Simulation summary

With RPBE on r2SCAN geometries, we obtain for substitutional lanthanum on an titanium site in a-TiN (mean over sites) (remark: not checked against measurements; a learned potential made the glass; sites were chosen for an easy hop of the host's atom) a migration barrier into a neighboring Ti vacancy of 0.74 eV.
Calculations on substitutional gold on an titanium site in a-Ti<sub>42</sub>Si<sub>8</sub>N<sub>50</sub> (mean over sites) with PBEsol on r2SCAN geometries (remark: not checked against measurements; a learned potential made the glass; some hops don't start from their lowest state; sites were chosen for an easy hop of the host's atom) yield a migration barrier into a neighboring Ti vacancy of 0.49 eV.
With PBEsol on r2SCAN geometries, we obtain for Al on Ti's site in amorphous Ti42Si8N50 (mean over sites) (remark: not checked against measurements; a learned potential made the glass; sites were chosen for an easy hop of the host's atom) a migration barrier into a neighboring Ti vacancy of 0.74 eV.
With RPBE on r2SCAN geometries, we obtain for substitutional copper on an titanium site in a-Ti<sub>47</sub>N<sub>33</sub>O<sub>20</sub> (mean over sites) (remark: not checked against measurements; a learned potential made the glass; only 1 site gave a value; sites were chosen for an easy hop of the host's atom) a migration barrier into a neighboring Ti vacancy of 0.48 eV and an activation energy of the vacancy hop relative to that of Ti itself (difference in barriers minus vacancy binding) of -0.38 eV.